{"formula": "Ag1 Au4 Pt1", "sg": "#36", "case": "neutral Ag-on-Pt antisite (AgPt), 36-atom cell, from the pure elements", "xc": "HSE", "remark": "doubtful: it includes the strain energy of another functional's geometry", "formation energy E_f [eV]": -0.2}
{"formula": "Hf1 Pd1 Pt1 Sc1", "sg": "#216", "case": "neutral Sc monovacancy (VSc), 32-atom cell, from the pure elements", "xc": "r²SCAN", "formation energy E_f [eV]": 2.0}
{"formula": "Ti2NbRuAl4", "sg": "Pmmm", "case": "neutral Ti-on-Al antisite (next to 4 Al, 4 Nb and 4 Ti), 32-atom cell, from the pure elements", "xc": "GGA-PBEsol", "formation energy E_f [eV]": 0.6}
{"formula": "Li3 Tl1", "sg": "#225", "case": "neutral Li monovacancy (VLi) (next to 8 Li), 32-atom cell, Li-rich", "xc": "GGA-PBEsol", "formation energy E_f [eV]": 0.8}
{"formula": "Rh3InPbS2", "sg": "R-3m", "case": "neutral Pb vacancy, 28-atom cell, from the pure elements", "xc": "AM05", "remark": "doubtful: it includes the strain energy of another functional's geometry", "formation energy E_f [eV]": 2.9}
{"formula": "Cs2 Mg1 Pb1", "sg": "#63", "case": "neutral Pb monovacancy (VPb), 32-atom cell, from the pure elements", "xc": "r²SCAN", "formation energy E_f [eV]": 2.1}
{"formula": "Al5 Ni2 Pt2 Ru1", "sg": "#99", "case": "neutral Pt monovacancy (VPt) (next to 8 Al, 1 Ni, 4 Pt and 1 Ru), 40-atom cell, from the pure elements", "xc": "HSE", "remark": "doubtful: it includes the strain energy of another functional's geometry", "formation energy E_f [eV]": 2.2}
{"formula": "NdSeF", "sg": "P4/nmm", "case": "neutral Cu interstitial, 24-atom cell, from the pure elements", "xc": "MACE-MPA-0 (machine-learned potential)", "formation energy E_f [eV]": 1.5}
{"formula": "La3 Rh8 Sr1", "sg": "#160", "case": "neutral La monovacancy (VLa) (next to 1 La, 12 Rh and 3 Sr), 36-atom cell, from the pure elements", "xc": "optB88-vdW", "remark": "doubtful: it includes the strain energy of another functional's geometry", "formation energy E_f [eV]": 3.0}
{"formula": "H1 S2 Sb1", "sg": "#2", "case": "neutral H monovacancy (VH), 32-atom cell, from the pure elements", "xc": "MACE-MPA-0+D3(BJ) (machine-learned potential)", "formation energy E_f [eV]": 0.7}
{"formula": "Ca1 F6 Tc1", "sg": "#225", "case": "neutral Tc monovacancy (VTc), 32-atom cell, from the pure elements", "xc": "mBEEF", "remark": "doubtful: it includes the strain energy of another functional's geometry", "formation energy E_f [eV]": 12.7}
{"formula": "Au1 Sn1 Sr1 Zn2", "sg": "#107", "case": "neutral Au monovacancy (VAu), 25-atom cell, from the pure elements", "xc": "r²SCAN", "formation energy E_f [eV]": 1.5}
{"formula": "In12 Sc1 Sr3", "sg": "#123", "case": "neutral Sr monovacancy (VSr) (site 1 of 2), 32-atom cell, from the pure elements", "xc": "GGA-PBEsol", "formation energy E_f [eV]": 2.0}
{"formula": "Ca2 Pt3 Ru1 Si4", "sg": "#115", "case": "neutral Pt monovacancy (VPt) (5-fold site), 30-atom cell, from the pure elements", "xc": "HSE", "remark": "doubtful: it includes the strain energy of another functional's geometry", "formation energy E_f [eV]": 3.1}
{"formula": "Ga6 S1 Se1 Te4", "case": "neutral S-on-Te antisite (STe) (site 4 of 4) in a sheet, 60-atom cell, from the pure elements", "xc": "r2SCAN+D4", "remark": "doubtful: it includes the strain energy of another functional's geometry", "formation energy E_f [eV]": -0.7}
{"formula": "Ba1 Ca1 Mg1 Zn1", "sg": "#216", "case": "neutral C interstitial (C_{i}), 32-atom cell, from the pure elements", "xc": "HSE", "remark": "doubtful: it includes the strain energy of another functional's geometry", "formation energy E_f [eV]": 1.6}